Computed values

Task: estimate the PBEsol result for Mg_In^0 in Mg5Pd4In4 (P-1, #2) (26 atoms per supercell) (remark: doubtful).
Answer: density of states N(E) averaged over approximately E_F ± 0.4 eV 0.273 states/eV per atom

Task: estimate the r²SCAN result for BaSrPd2Zn2 (C2/m, #12).
Answer: density of states N(E) averaged over approximately E_F ± 0.4 eV 0.414 states/eV per atom

Q: What does HSE06 give for Cd_Sc (site 2 of 2) in Y2Sc4InN7 (R-3m, #166) (1 in every 12 substituted) (remark: doubtful)?
A: The net magnetic moment of the simulation cell (spin only) is 0.500 μ_B and the maximum spin magnetic moment on a single atom is 0.042 μ_B.

Task: estimate the r²SCAN result for Ru_Rh in Rh2Pd (I4/mmm, #139) (1 in every 18 substituted).
Answer: cell length a 2.713 Å, unit-cell edge length c 11.51 Å, ⟨d⟩ from the doped site to its 12 NNs 2.686 Å and change in average atomic volume -0.054 %

Task: estimate the PBEsol result for Nb_Hf (3-fold site) in Hf3C2Si (P6_3/mmc, #194) (1 in every 18 substituted).
Answer: density of states N(E) averaged over approximately E_F ± 0.4 eV 0.271 states/eV per atom

Task: estimate the r²SCAN result for a 2D sheet of SnTe (Pnma, #62) (1-layer).
Answer: EA 3.25 eV
Experiment gives SnTe (cubic, Fm-3m) an electron affinity of 4.5 eV (298 K).

Q: What does vdW-DF3-opt1 give for Pd_Au (next to 3 Au) in Ba2Au3Ge (Pmm2, #25) (with 4.17% palladium)?
A: The density of states N(E) averaged over approximately E_F ± 0.4 eV is 0.542 states/eV per atom.

Q: What does r²SCAN+D3(BJ)-ATM give for the BaGeAs2(110) surface (I-42d, #122) (t_film = 10.5 Å)?
A: The VBM depth below vacuum is 4.15 eV.

Task: estimate the r²SCAN+rVV10 result for In_Zr in ferroelectric orthorhombic ZrO2 (1 in every 8 substituted) (remark: doubtful: the cell may not be fully relaxed).
Answer: maximum spin magnetic moment on a single atom 0.189 μ_B

Task: estimate the r²SCAN result for the Cd2Zn3S3Se2(11-20) surface (R3m, #160) (t_film = 8.0 Å).
Answer: VBM depth below vacuum 6.13 eV

Q: What does PET-OMat-S (machine-learned potential) give for YTi2Al4 (I4/mmm, #139) (remark: without LO-TO splitting)?
A: The maximum zone-center phonon frequency (no LO-TO splitting) is 330 cm-1.

Task: estimate the BLYP result for Ca3TaN3 (Cmcm, #63) (remark: doubtful: it includes the strain energy of another functional's geometry).
Answer: ΔH_f -1.43 eV per atom

Q: What does LDA give for the UBi2(100) surface (P4/nmm, #129) (t_film = 4.4 Å) (remark: not the ground state)?
A: The density of states N(E) averaged over approximately E_F ± 0.2 eV is 3.757 states/eV per atom, the spin polarization around the Fermi energy is 91.02 % and the maximum spin magnetic moment on a single atom is 1.991 μ_B.

Task: estimate the PBEsol result for Hg_Zn in SrZn2O3 (Immm, #71) (1 in every 18 substituted).
Answer: substitutional energy 3.02 eV

Q: What does r²SCAN give for the TaW2Mo8(100) surface (C2/m, #12) (t_film = 11.2 Å)?
A: The density of states N(E) averaged over approximately E_F ± 0.2 eV is 0.710 states/eV per atom.

Task: estimate the HSE06+D3(BJ) result for MgV2Cl6 (C2/m) (remark: not the ground state; doubtful: it includes the strain energy of another functional's geometry).
Answer: ΔH_f -1.95 eV per atom

Task: estimate the SG4 result for the SrAg2Bi2(100) surface (P4/nmm, #129) (t_film = 9.5 Å) (remark: doubtful: it includes the strain energy of another functional's geometry).
Answer: surface energy γ 0.61 J/m^2

Q: What does r²SCAN+SOC give for SrCu2SiS4 (I-42m) (remark: doubtful: it includes the strain energy of another functional's geometry)?
A: The ΔH_f is -1.05 eV per atom.

Task: estimate the vdW-DF-cx result for Cu2Al3 (P-3m1, #164).
Answer: density of states N(E) averaged over approximately E_F ± 0.4 eV 0.272 states/eV per atom

Q: What does HSE06 give for the Mg5In(10-10) surface (R32, #155) (t_film = 7.9 Å)?
A: The density of states N(E) averaged over approximately E_F ± 0.2 eV is 0.388 states/eV per atom.

Q: What does PBEsol give for V_F^0 (site 6 of 6) in TlHSnF6 (P1, #1) (36 atoms per supercell)?
A: The net magnetic moment of the simulation cell (spin only) is 1 μ_B and the maximum spin magnetic moment on a single atom is 0.176 μ_B.

Q: What does HISS give for a 2D sheet of TaMoS3Se (Cm, #8) (layer count 3)?
A: The density of states N(E) averaged over approximately E_F ± 0.2 eV is 0.302 states/eV per atom.

Task: estimate the GAM result for Sr2Pt2In (C2/c, #15) (remark: doubtful: it includes the strain energy of another functional's geometry).
Answer: ΔH_f -0.49 eV per atom

Task: estimate the r²SCAN result for YLu7C3N (Cm, #8).
Answer: average distance from Y to its 3 nearest neighbors 2.459 Å and average distance from Lu to its 3 nearest neighbors 2.394 Å

Q: What does r²SCAN give for the (11-20) surface of Rb2HfF6 (P-3m1) (12.2 Å film)?
A: The VBM depth below vacuum is 8.52 eV.

Task: estimate the r²SCAN result for Mn5Fe2Ni3 (P4/mmm) (remark: doubtful: it relaxed to a cell whose proportions differ from the given one's by over 8%).
Answer: magnetic moment 2.66 Bohr magnetons per atom

Q: What does r²SCAN give for the GeSi2(110) surface (I4_1/amd, #141) (9.6 Å layer with hydrogen surface passivation)?
A: The EA is 3.58 eV.

Q: What does AM05 give for the Y3Ni2AuIn3(10-10) surface (P-62m, #189) (t_film = 19.5 Å) (remark: doubtful: it includes the strain energy of another functional's geometry)?
A: The surface energy γ is 1.55 J/m^2.

Q: What does r²SCAN give for Se substituting for P in La2Pd5P2 (P4/mmm) (1 in 8)?
A: The cell length a is 4.248 Å, the unit-cell edge length c is 9.372 Å, the ⟨d⟩ from the doped site to its 5 NNs is 2.755 Å and the change in average atomic volume is 3.455 %.

Q: What does r²SCAN give for the MnIrCoAl(110) surface (F-43m, #216) (t_film = 4.1 Å) (remark: doubtful)?
A: The surface energy γ is 2.23 J/m^2.

Q: What does PBEsol give for the (110) surface of C49 TiSi2 (Cmcm) (6.8 Å film)?
A: The work function φ is 3.38 eV.
As measured, TiSi2 (Fddd) has a work function of 4 eV.

Q: What does r²SCAN+rVV10+SOC give for a sheet of LuHCl (R-3m) (1 layer) (remark: doubtful)?
A: The work function φ is 3.06 eV.